First-principles data

rVV10 predicts that a 2D form of HfPt3S8 in C2/m, monoclinic (2L) has an average electron effective mass of 0.31 mₑ.
r²SCAN+D3(BJ) gives ordered GaSe0.5S0.5 in P2/m, monoclinic an average electron effective mass of 0.23 mₑ.